| Crystal | Symmetry | Case | Theory | Remark | a_iso(⁹¹Zr) [MHz] |
|---|---|---|---|---|---|
| hafnium zirconium oxide (HfZrO4) | Pc | Si atom occupying a Hf lattice site neighboring a W atom occupying a Hf lattice site, polar orthorhombic phase, Hf and Zr in alternate (001) planes, charge 0, spin 1, about C1 symmetry, nucleus: Zr with 7 O at 2.06 to 2.26 Å, 3.35 Å from the atom with the most spin | PBEsol on HSE06 geometries | hardly checked against measurements for such a metal; the isotropic part is numerically unsure by about 3 MHz; the isotropic part lacks core polarization | -9.91 |
| monoclinic ZrO2 | P21/c | N on O's site next to N on O's site, charge +2, spin 1, on the O site with 3 Zr at a mean 2.09 Å and the O site with 3 Zr at a mean 2.09 Å, about C1 symmetry, nucleus: Zr with 6 O at 2.07 to 2.26 Å and 1 N at 2.28 Å, 2.28 Å from the atom with the most spin | HSE | the ground state is unsure; the isotropic part is numerically unsure by about 3 MHz; the isotropic part lacks core polarization | -20.8 |